[r²SCAN] amorphous indium gallium oxide with an atomic In:Ga ratio of 1:1, O atom (bonded to 2 In and 2 Ga; to 1 In and 2 Ga without the defect; 2.59 Å from the defect) at interstitial H (charge -1; as H on metal; nearest metals Ga at 1.6 Å, In at 2.0 Å, Ga at 2.7 Å, In at 2.7 Å and Ga at 3.3 Å) (remark: not checked against measurements; a learned potential made the glass; usually not the lowest form at this charge; without the cell's charged background, about 0.2 eV higher per unit of positive charge; with the core hole its sign may differ): initial-state ΔBE(O 1s) vs. the O mean in the defect-free film = 0.20 eV, initial-state ΔBE(O 1s) vs. the same atom without the defect = 0.19 eV
[r²SCAN] amorphous In-Ga-Zn oxide (In:Ga:Zn = 2:1:3), O atom (bonded to 2 In, 1 Ga and 2 Zn; 3.34 Å from the defect) at an O vacancy (charge +2; the missing O was bonded to 2 In and 1 Zn; nearest metals In at 2.3 Å, In at 2.5 Å, Zn at 2.8 Å, Ga at 2.9 Å and Ga at 3.0 Å) (remark: not checked against measurements; a learned potential made the glass; without the cell's charged background, about 0.2 eV higher per unit of positive charge; with the core hole its sign may differ): initial-state ΔBE(O 1s) vs. the O mean in the defect-free film = 0.17 eV, initial-state ΔBE(O 1s) vs. the same atom without the defect = -0.02 eV
[r²SCAN] In-Ga-Zn oxide (amorphous, 5:1:6 metal atomic ratio), O atom (bonded to 2 In and 2 Zn; 2.57 Å from the defect) at interstitial H (charge +1; as a hydroxyl; nearest metals In at 2.4 Å, Zn at 2.5 Å, In at 2.6 Å, In at 2.7 Å and In at 3.0 Å) (remark: not checked against measurements; a learned potential made the glass; without the cell's charged background, about 0.2 eV higher per unit of positive charge; with the core hole its sign may differ): initial-state ΔBE(O 1s) vs. the O mean in the defect-free film = 0.05 eV, initial-state ΔBE(O 1s) vs. the same atom without the defect = 0.18 eV
[r²SCAN] amorphous In-Ga oxide (In:Ga = 1:2), O atom (bonded to 3 Ga; to 1 In and 2 Ga without the defect; 3.47 Å from the defect) at interstitial H (charge +1; as a hydroxyl; nearest metals Ga at 2.3 Å, Ga at 2.7 Å, In at 2.7 Å, Ga at 2.8 Å and Ga at 2.9 Å) (remark: not checked against measurements; a learned potential made the glass; includes a lasting rearrangement of the glass; without the cell's charged background, about 0.2 eV higher per unit of positive charge; with the core hole its sign may differ): initial-state ΔBE(O 1s) vs. the O mean in the defect-free film = 0.36 eV, initial-state ΔBE(O 1s) vs. the same atom without the defect = 0.38 eV
[r²SCAN] amorphous indium zinc oxide with an atomic In:Zn ratio of 1:1, O atom (of a hydroxyl; neighbours In at 2.20 Å (which has 6 O), In at 2.22 Å (6 O), In at 2.37 Å (6 O); H at 1.020 Å; 1.02 Å from the defect) at interstitial H (charge -1; as a hydroxyl; nearest metals In at 2.5 Å, In at 2.5 Å, In at 2.7 Å, Zn at 2.8 Å and In at 2.9 Å) (remark: not checked against measurements; a learned potential made the glass; it may ionize in a larger cell; metals trap two of the electrons, and in HSE06 such forms are almost never as stable as charge +1; without the cell's charged background, about 0.2 eV higher per unit of positive charge; with the core hole its sign may differ): initial-state ΔBE(O 1s) vs. the O mean in the defect-free film = 0.37 eV, initial-state ΔBE(O 1s) vs. the same atom without the defect = 0.55 eV
[r²SCAN] amorphous Ga-Zn oxide (Ga:Zn = 5:1), O atom (bonded to 2 Ga and 2 Zn; 3.12 Å from the defect) at interstitial H (charge -1; as a hydroxyl; nearest metals Ga at 2.4 Å, Ga at 2.6 Å, Zn at 2.7 Å, Ga at 3.0 Å and Ga at 3.2 Å) (remark: not checked against measurements; a learned potential made the glass; metals trap two of the electrons; includes a lasting rearrangement of the glass; without the cell's charged background, about 0.2 eV higher per unit of positive charge; with the core hole its sign may differ): initial-state ΔBE(O 1s) vs. the O mean in the defect-free film = -0.09 eV, initial-state ΔBE(O 1s) vs. the same atom without the defect = 0.04 eV
[r²SCAN] amorphous gallium zinc oxide with an atomic Ga:Zn ratio of 1:5, O atom (bonded to 1 Ga and 3 Zn; 3.08 Å from the defect) at an O vacancy (charge 0; the missing O was bonded to 4 Zn; nearest metals Zn at 1.5 Å, Zn at 1.7 Å, Zn at 2.4 Å, Zn at 2.9 Å and Zn at 3.0 Å) (remark: not checked against measurements; a learned potential made the glass; includes a lasting rearrangement of the glass; with the core hole its sign may differ): initial-state ΔBE(O 1s) vs. the O mean in the defect-free film = 0.06 eV, initial-state ΔBE(O 1s) vs. the same atom without the defect = 0.19 eV
[r²SCAN] In-Ga-Zn oxide (amorphous, 2:3:1 metal atomic ratio), O atom (bonded to 2 In, 1 Ga and 1 Zn; 3.85 Å from the defect) at interstitial H (charge -1; as H on metal; nearest metals Zn at 1.7 Å, Ga at 2.0 Å, In at 2.2 Å, In at 2.3 Å and Zn at 2.9 Å) (remark: not checked against measurements; a learned potential made the glass; usually not the lowest form at this charge; without the cell's charged background, about 0.2 eV higher per unit of positive charge; with the core hole its sign may differ): initial-state ΔBE(O 1s) vs. the O mean in the defect-free film = 0.22 eV, initial-state ΔBE(O 1s) vs. the same atom without the defect = 0.04 eV
[r²SCAN] amorphous indium zinc oxide with an atomic In:Zn ratio of 5:1, O atom (bonded to 4 In; 3.75 Å from the defect) at an O vacancy with one H 3.4 Å away (charge -1; as H on metal; the missing O was bonded to 3 In and 1 Zn; the metals nearest to the vacant site are In at 1.7 Å, In at 2.0 Å, In at 2.4 Å, In at 2.5 Å and Zn at 3.7 Å) (remark: not checked against measurements; a learned potential made the glass; the structure isn't a minimum in HSE06; it may ionize in a larger cell; metals trap two of the electrons, and in HSE06 such forms are almost never as stable as charge +1; without the cell's charged background, about 0.2 eV higher per unit of positive charge; with the core hole its sign may differ): initial-state ΔBE(O 1s) vs. the O mean in the defect-free film = -0.38 eV, initial-state ΔBE(O 1s) vs. the same atom without the defect = -0.14 eV
[r²SCAN] amorphous gallium zinc oxide with an atomic Ga:Zn ratio of 1:1, O atom (neighbours Ga at 1.84 Å (which has 4 O), Ga at 1.85 Å (4 O), Zn at 1.93 Å (4 O); 3.76 Å from the defect) at an O vacancy (charge +2; the missing O was bonded to 2 Ga and 1 Zn; nearest metals Ga at 1.9 Å, Zn at 2.0 Å, Ga at 2.7 Å, Ga at 3.3 Å and Zn at 3.4 Å) (remark: not checked against measurements; a learned potential made the glass; without the cell's charged background, about 0.2 eV higher per unit of positive charge; with the core hole its sign may differ): initial-state ΔBE(O 1s) vs. the O mean in the defect-free film = 0.16 eV, initial-state ΔBE(O 1s) vs. the same atom without the defect = -0.90 eV
[r²SCAN] In-Ga-Zn oxide (amorphous, 4:1:1 metal atomic ratio), O vacancy holding two H (charge 0) (remark: not checked against measurements; a learned potential made the glass; with the core hole its sign may differ; some sites include a lasting rearrangement of the glass): mean of 7 per-site averages of the initial-state O 1s XPS binding energy shift for oxygen within 4 Å of the defect, with respect to the same atoms in its absence = -0.01 eV, initial-state ΔEB(O 1s) (mean for the defect's O neighbors within 4 Å, referenced to the same atoms in the defect-free cell, lowest of 7 sites) = -0.11 eV, initial-state O 1s core-electron binding energy shift (ΔCEBE) from the same atoms in the defect-free host, averaged over O within 4 Å of the defect, maximum of 7 sites sampled = 0.05 eV, 1σ of the initial-state O 1s ΔBE across 7 sites (mean over O within 4 Å of the defect, vs. the same atoms without the defect) = 0.06 eV
[r²SCAN] amorphous indium gallium oxide with an atomic In:Ga ratio of 2:1, O atom (bonded to 3 In and 1 Ga; 2.97 Å from the defect) at interstitial H (charge -1; as a hydroxyl; nearest metals Ga at 2.6 Å, In at 2.7 Å, In at 2.7 Å, In at 2.8 Å and Ga at 3.0 Å) (remark: not checked against measurements; a learned potential made the glass; it may ionize in a larger cell; metals trap two of the electrons, and in HSE06 such forms are almost never as stable as charge +1; without the cell's charged background, about 0.2 eV higher per unit of positive charge; with the core hole its sign may differ): initial-state ΔBE(O 1s) vs. the O mean in the defect-free film = 0.22 eV, initial-state ΔBE(O 1s) vs. the same atom without the defect = 0.07 eV
[r²SCAN] amorphous In-Ga oxide (In:Ga = 3:1), O atom (bonded to 3 In; to 3 In and 1 Ga without the defect; 3.20 Å from the defect) at an O vacancy (charge +2; the missing O was bonded to 2 In and 2 Ga; nearest metals Ga at 2.2 Å, Ga at 2.3 Å, In at 2.3 Å, In at 2.4 Å and Ga at 3.6 Å) (remark: not checked against measurements; a learned potential made the glass; without the cell's charged background, about 0.2 eV higher per unit of positive charge; with the core hole its sign may differ): initial-state ΔBE(O 1s) vs. the O mean in the defect-free film = -0.22 eV, initial-state ΔBE(O 1s) vs. the same atom without the defect = 0.13 eV
[r²SCAN] amorphous In-Zn oxide (In:Zn = 1:5), O atom (bonded to 2 In and 2 Zn; 2.97 Å from the defect) at an O vacancy holding one H (charge -1; as H on metal; the missing O was bonded to 2 In and 2 Zn; nearest metals Zn at 1.8 Å, In at 2.3 Å, In at 2.4 Å, Zn at 2.7 Å and Zn at 3.6 Å) (remark: not checked against measurements; a learned potential made the glass; it may ionize in a larger cell; metals trap two of the electrons, and in HSE06 such forms are almost never as stable as charge +1; without the cell's charged background, about 0.2 eV higher per unit of positive charge; with the core hole its sign may differ): initial-state ΔBE(O 1s) vs. the O mean in the defect-free film = 0.03 eV, initial-state ΔBE(O 1s) vs. the same atom without the defect = -0.04 eV
[r²SCAN] In-Ga-Zn oxide (amorphous, 2:1:1 metal atomic ratio), O atom (bonded to 3 In and 1 Ga; 2.65 Å from the defect) at an O vacancy holding two H (charge +2; as one H on metal and a hydroxyl; the missing O was bonded to 1 In, 2 Ga and 1 Zn; nearest metals Ga at 1.7 Å, Zn at 2.0 Å, In at 2.2 Å, Ga at 2.9 Å and In at 3.8 Å) (remark: not checked against measurements; a learned potential made the glass; without the cell's charged background, about 0.2 eV higher per unit of positive charge; with the core hole its sign may differ): initial-state ΔBE(O 1s) vs. the O mean in the defect-free film = 1.15 eV, initial-state ΔBE(O 1s) vs. the same atom without the defect = 0.07 eV
[r²SCAN] amorphous Ga-Zn oxide (Ga:Zn = 1:2), O atom (bonded to 1 Ga and 2 Zn; 2.59 Å from the defect) at interstitial H (charge -1; as H on metal; nearest metals Ga at 1.7 Å, Zn at 1.7 Å, Ga at 2.6 Å, Zn at 2.9 Å and Zn at 3.3 Å) (remark: not checked against measurements; a learned potential made the glass; usually not the lowest form at this charge; without the cell's charged background, about 0.2 eV higher per unit of positive charge; with the core hole its sign may differ): initial-state ΔBE(O 1s) vs. the O mean in the defect-free film = -0.01 eV, initial-state ΔBE(O 1s) vs. the same atom without the defect = -0.14 eV
[r²SCAN] amorphous In-Ga-Zn oxide (In:Ga:Zn = 1:4:1), O atom (bonded to 1 In and 2 Ga; 2.36 Å from the defect) at an O vacancy (charge 0; the missing O was bonded to 2 Ga and 1 Zn; nearest metals Ga at 1.5 Å, Ga at 1.6 Å, Zn at 2.7 Å, Ga at 3.0 Å and Ga at 3.5 Å) (remark: not checked against measurements; a learned potential made the glass; with the core hole its sign may differ): initial-state ΔBE(O 1s) vs. the O mean in the defect-free film = -0.08 eV, initial-state ΔBE(O 1s) vs. the same atom without the defect = 0.12 eV
[r²SCAN] In-Ga-Zn oxide (amorphous, 10:1:1 metal atomic ratio), O atom (neighbours In at 2.13 Å (which has 5 O), In at 2.14 Å (5 O), In at 2.29 Å (5 O), In at 2.29 Å (5 O); 2.79 Å from the defect) at an O vacancy (charge +2; the missing O was bonded to 3 In and 1 Zn; nearest metals In at 2.0 Å, Zn at 2.2 Å, In at 2.2 Å, In at 2.9 Å and Zn at 3.1 Å) (remark: not checked against measurements; a learned potential made the glass; includes a lasting rearrangement of the glass; without the cell's charged background, about 0.2 eV higher per unit of positive charge; with the core hole its sign may differ): initial-state ΔBE(O 1s) vs. the O mean in the defect-free film = 0.70 eV, initial-state ΔBE(O 1s) vs. the same atom without the defect = 0.68 eV
[r²SCAN] In-Ga-Zn oxide (amorphous, 5:1:3 metal atomic ratio), O atom (bonded to 2 In and 2 Zn; 3.65 Å from the defect) at interstitial H (charge +1; as a hydroxyl; nearest metals Zn at 2.3 Å, Zn at 2.4 Å, Zn at 2.6 Å, In at 2.8 Å and Zn at 3.0 Å) (remark: not checked against measurements; a learned potential made the glass; without the cell's charged background, about 0.2 eV higher per unit of positive charge; with the core hole its sign may differ): initial-state ΔBE(O 1s) vs. the O mean in the defect-free film = -0.29 eV, initial-state ΔBE(O 1s) vs. the same atom without the defect = 0.16 eV
[r²SCAN] amorphous In-Ga-Zn oxide (In:Ga:Zn = 3:2:1), O atom (bonded to 2 In and 2 Ga; 2.72 Å from the defect) at an O vacancy holding two H (charge 0; as two H on metals; the missing O was bonded to 2 In, 1 Ga and 1 Zn; nearest metals Zn at 1.7 Å, Ga at 2.0 Å, In at 2.8 Å, In at 2.8 Å and In at 3.2 Å) (remark: not checked against measurements; a learned potential made the glass; includes a lasting rearrangement of the glass; with the core hole its sign may differ): initial-state ΔBE(O 1s) vs. the O mean in the defect-free film = 0.47 eV, initial-state ΔBE(O 1s) vs. the same atom without the defect = 0.08 eV
[r²SCAN] amorphous indium zinc oxide with an atomic In:Zn ratio of 1:2, O atom (bonded to 4 Zn; 2.62 Å from the defect) at an O vacancy holding two H (charge 0; as two H on metals; the missing O was bonded to 1 In and 3 Zn; nearest metals Zn at 1.8 Å, In at 1.8 Å, Zn at 2.2 Å, Zn at 2.7 Å and In at 3.2 Å) (remark: not checked against measurements; a learned potential made the glass; with the core hole its sign may differ): initial-state ΔBE(O 1s) vs. the O mean in the defect-free film = 0.23 eV, initial-state ΔBE(O 1s) vs. the same atom without the defect = -0.25 eV
[r²SCAN] amorphous indium zinc oxide with an atomic In:Zn ratio of 1:3, O atom (bonded to 4 Zn; 3.57 Å from the defect) at an O vacancy (charge +2; the missing O was bonded to 1 In and 2 Zn; nearest metals Zn at 2.2 Å, In at 2.2 Å, Zn at 2.2 Å, Zn at 2.5 Å and Zn at 2.8 Å) (remark: not checked against measurements; a learned potential made the glass; without the cell's charged background, about 0.2 eV higher per unit of positive charge; with the core hole its sign may differ): initial-state ΔBE(O 1s) vs. the O mean in the defect-free film = -0.01 eV, initial-state ΔBE(O 1s) vs. the same atom without the defect = -0.19 eV
[r²SCAN] amorphous gallium zinc oxide with an atomic Ga:Zn ratio of 2:1, O atom (bonded to 2 Ga and 1 Zn; 3.30 Å from the defect) at an O vacancy (charge 0; the missing O was bonded to 2 Ga and 2 Zn; nearest metals Zn at 2.1 Å, Ga at 2.2 Å, Ga at 2.2 Å, Zn at 2.3 Å and Ga at 3.5 Å) (remark: not checked against measurements; a learned potential made the glass; with the core hole its sign may differ): initial-state ΔBE(O 1s) vs. the O mean in the defect-free film = 0.16 eV, initial-state ΔBE(O 1s) vs. the same atom without the defect = 0.19 eV
[r²SCAN] In-Ga-Zn oxide (amorphous, 1:3:2 metal atomic ratio), O atom (bonded to 3 Ga; 2.55 Å from the defect) at an O vacancy with one H 2.6 Å away (charge -1; as H on metal; the missing O was bonded to 1 Ga and 3 Zn; the metals nearest to the vacant site are Ga at 1.5 Å, Zn at 1.7 Å, Zn at 1.8 Å, Zn at 3.0 Å and Ga at 3.3 Å) (remark: not checked against measurements; a learned potential made the glass; metals trap two of the electrons, and in HSE06 such forms are almost never as stable as charge +1; without the cell's charged background, about 0.2 eV higher per unit of positive charge; with the core hole its sign may differ): initial-state ΔBE(O 1s) vs. the O mean in the defect-free film = -0.19 eV, initial-state ΔBE(O 1s) vs. the same atom without the defect = 0.16 eV
[r²SCAN] amorphous In-Zn oxide (In:Zn = 2:1), O atom (bonded to 3 In and 1 Zn; 1.78 Å from the defect) at interstitial H (charge -1; as a hydroxyl; nearest metals Zn at 2.4 Å, In at 2.6 Å, In at 2.7 Å, Zn at 2.8 Å and In at 2.9 Å) (remark: not checked against measurements; a learned potential made the glass; it may ionize in a larger cell; metals trap two of the electrons, and in HSE06 such forms are almost never as stable as charge +1; includes a lasting rearrangement of the glass; without the cell's charged background, about 0.2 eV higher per unit of positive charge; with the core hole its sign may differ): initial-state ΔBE(O 1s) vs. the O mean in the defect-free film = -0.03 eV, initial-state ΔBE(O 1s) vs. the same atom without the defect = 0.20 eV
[r²SCAN] In-Ga-Zn oxide (amorphous, 4:2:3 metal atomic ratio), O atom (bonded to 2 Ga and 1 Zn; 2.80 Å from the defect) at interstitial H (charge -1; as H on metal; nearest metals Zn at 1.6 Å, In at 2.0 Å, Zn at 2.7 Å, Zn at 2.8 Å and Zn at 3.1 Å) (remark: not checked against measurements; a learned potential made the glass; usually not the lowest form at this charge; includes a lasting rearrangement of the glass; without the cell's charged background, about 0.2 eV higher per unit of positive charge; with the core hole its sign may differ): initial-state ΔBE(O 1s) vs. the O mean in the defect-free film = 0.13 eV, initial-state ΔBE(O 1s) vs. the same atom without the defect = 0.08 eV
[r²SCAN] amorphous InGaZnO4 (cooled at 3 K/ps), O atom (bonded to 2 Ga and 1 Zn; 3.47 Å from the defect) at an O vacancy holding two H (charge +2; as one H on metal and a hydroxyl; the missing O was bonded to 2 In and 2 Zn; nearest metals In at 2.1 Å, In at 2.1 Å, Zn at 2.2 Å, Zn at 2.5 Å and Ga at 3.4 Å) (remark: not checked against measurements; a learned potential made the glass; without the cell's charged background, about 0.2 eV higher per unit of positive charge; with the core hole its sign may differ): initial-state ΔBE(O 1s) vs. the O mean in the defect-free film = 0.58 eV, initial-state ΔBE(O 1s) vs. the same atom without the defect = 0.48 eV
[r²SCAN] amorphous In-Ga-Zn oxide (In:Ga:Zn = 2:1:2), O atom (bonded to 1 In, 1 Ga and 1 Zn; 3.60 Å from the defect) at an O vacancy with one H 3.2 Å away (charge -1; as H on metal; the missing O was bonded to 1 In, 1 Ga and 2 Zn; the metals nearest to the vacant site are Ga at 1.5 Å, In at 1.9 Å, Zn at 2.2 Å, In at 3.0 Å and In at 3.6 Å) (remark: not checked against measurements; a learned potential made the glass; metals trap two of the electrons, and in HSE06 such forms are almost never as stable as charge +1; without the cell's charged background, about 0.2 eV higher per unit of positive charge; with the core hole its sign may differ): initial-state ΔBE(O 1s) vs. the O mean in the defect-free film = -0.10 eV, initial-state ΔBE(O 1s) vs. the same atom without the defect = -0.07 eV
[r²SCAN] In-Ga-Zn oxide (amorphous, 1:1:2 metal atomic ratio), O atom (bonded to 2 Ga and 1 Zn; 2.85 Å from the defect) at interstitial H (charge +1; as a hydroxyl; nearest metals Ga at 2.5 Å, In at 2.6 Å, In at 2.7 Å, Ga at 2.9 Å and Zn at 3.0 Å) (remark: not checked against measurements; a learned potential made the glass; without the cell's charged background, about 0.2 eV higher per unit of positive charge; with the core hole its sign may differ): initial-state ΔBE(O 1s) vs. the O mean in the defect-free film = 0.28 eV, initial-state ΔBE(O 1s) vs. the same atom without the defect = 0.07 eV
[r²SCAN] In-Ga-Zn oxide (amorphous, 1:2:1 metal atomic ratio), O atom (bonded to 3 Ga and 1 Zn; 3.02 Å from the defect) at interstitial H (charge -1; as H on metal; nearest metals Ga at 1.6 Å, Zn at 2.1 Å, In at 2.8 Å, Zn at 3.0 Å and Zn at 3.2 Å) (remark: not checked against measurements; a learned potential made the glass; usually not the lowest form at this charge; without the cell's charged background, about 0.2 eV higher per unit of positive charge; with the core hole its sign may differ): initial-state ΔBE(O 1s) vs. the O mean in the defect-free film = 0.18 eV, initial-state ΔBE(O 1s) vs. the same atom without the defect = -0.40 eV
[r²SCAN] amorphous In-Ga oxide (In:Ga = 1:5), O atom (bonded to 1 In and 2 Ga; 3.19 Å from the defect) at interstitial H (charge -1; as H on metal; nearest metals Ga at 1.5 Å, In at 2.5 Å, Ga at 2.8 Å, Ga at 2.9 Å and Ga at 3.2 Å) (remark: not checked against measurements; a learned potential made the glass; usually not the lowest form at this charge; without the cell's charged background, about 0.2 eV higher per unit of positive charge; with the core hole its sign may differ): initial-state ΔBE(O 1s) vs. the O mean in the defect-free film = -0.17 eV, initial-state ΔBE(O 1s) vs. the same atom without the defect = 0.06 eV
[r²SCAN] amorphous In-Ga-Zn oxide (In:Ga:Zn = 3:1:1), O atom (bonded to 2 In and 1 Ga; 3.18 Å from the defect) at interstitial H (charge +1; as a hydroxyl; nearest metals Zn at 2.2 Å, In at 2.4 Å, In at 2.6 Å, Ga at 2.6 Å and In at 2.9 Å) (remark: not checked against measurements; a learned potential made the glass; without the cell's charged background, about 0.2 eV higher per unit of positive charge; with the core hole its sign may differ): initial-state ΔBE(O 1s) vs. the O mean in the defect-free film = -0.11 eV, initial-state ΔBE(O 1s) vs. the same atom without the defect = 0.15 eV